According to scalar-relativistic MP2, an isolated Co⁰–Rb⁰ atom pair (lowest-lying state found, central collision (b = 0), energy in the centre-of-mass frame) (remark: not checked against measurements; far from CCSD(T), as second order isn't enough) has an apsis of the collision at 1 eV of 1.837 angstrom, an apsis of the collision at 3 eV of 1.685 angstrom, an apsis of the collision at 10 eV of 1.426 angstrom and an apsis of the collision at 30 eV of 1.241 angstrom.
At the RPBE level, the self-adatom on the (11-21) surface of hexagonal close-packed ruthenium (without surface reconstruction) (remark: the same calculation in r2SCAN missed its lab check; this ideal face wouldn't be stable in equilibrium; the path runs obliquely to this direction) shows a migration energy barrier in the [1-10] direction of 0.96 eV and an E_m (⊥ [1-10]) of 0.96 eV.
According to CCSD(T)//ωB97X-D3(BJ), gaseous GeMe3I (name: iodotrimethylgermane) (remark: not checked against measurements; probably a little low, as the bonds to iodine come out too short) has an anion VDE (anion is a weakly bound complex of fragments) of 3.36 eV.
At the HSE06 level, the point defect Sn_{Si} in beta-silicon nitride (most stable geometry for each charge state) (remark: not checked against measurements) shows a P_min (q = -2, E_F at VBM), lowest principal value of the elastic dipole tensor P_ij (P > 0 for expansion) of 8.3 eV, a middle eigenvalue of the elastic dipole tensor, charge state -2, E_F at the valence band maximum (positive for lattice expansion) of 9.7 eV and an elastic dipole tensor, max. principal value (q = -2, E_F at VBM, > 0 for expansion) of 29.9 eV.